Compound; Case; Method; Result
monoclinic ZrO2 (P21/c) alloyed with Ti at 3.12% of the metal sites; stress-free, Zr31TiO64 SQS supercell, one configuration; r²SCAN+rVV10; "monoclinic cell angle 99.2 degrees; volume per cation 34.86 Å³"
monoclinic (P21/c) ZrO2 where Y and Ge occupy 12.5% and 6.25% of the cation sites and compensating vacancies occupy 3.12% of the O sites; stress-free, Zr26Y4Ge2O62 SQS supercell, one configuration; r²SCAN+rVV10; "monoclinic cell angle 98.2 degrees; volume per cation 35.49 Å³"
monoclinic (P21/c) Hf0.5Zr0.5O2 with Gd on 6.25% of the cation sites and F on 3.12% of the anion sites; stress-free, one quasi-random Hf15Zr15Gd2O62F2 cell; r²SCAN+rVV10; "monoclinic cell angle 99.1 degrees; volume per cation 35.17 Å³"
monoclinic (P21/c) ZrO2 with Pr on 6.25% of the cation sites and compensating vacancies on 1.56% of the O sites; stress-free, one quasi-random Zr30Pr2O63 cell; r²SCAN+rVV10; "monoclinic cell angle 98.7 degrees; volume per cation 35.51 Å³"
monoclinic ZrO2, space group P21/c, with Y on 6.25% and Ta on 6.25% of cation sites; epitaxially strained to the (001) plane of the polar phase at 0% biaxial strain, in its own lowest-energy orientation, single Zr28Y2Ta2O64 SQS; r²SCAN+rVV10; "monoclinic cell angle 98.5 degrees; volume per cation 34.87 Å³; average in-plane normal stress, (σ_1 + σ_2)/2, tension positive -0.8 GPa"
monoclinic ZrO2 (P21/c) alloyed with Sn at 18.8% of the metal sites; stress-free, Zr26Sn6O64 SQS supercell, one configuration; r²SCAN+rVV10; "monoclinic cell angle 98.2 degrees; volume per cation 35.24 Å³"
monoclinic (P21/c) ZrO2 with Mg on 3.12% of the cation sites and compensating vacancies on 1.56% of the O sites; clamped to the polar phase's (001) plane at -1% biaxial strain, in its own lowest orientation, one quasi-random Zr31MgO63 cell; r²SCAN+rVV10; "monoclinic cell angle 98.3 degrees; volume per cation 34.40 Å³; average in-plane normal stress, (σ_1 + σ_2)/2, tension positive -5.0 GPa"
monoclinic (P21/c) HfO2 with Pb on 9.38% of the cation sites and compensating vacancies on 4.69% of the O sites; stress-free, one quasi-random Hf29Pb3O61 cell; r²SCAN+rVV10; "monoclinic cell angle 98.1 degrees; volume per cation 34.47 Å³"